Simulation summary

Task: estimate the r2SCAN result for BaAl2Se4 (Cccm).
Answer: E_f -1.5 eV atom⁻¹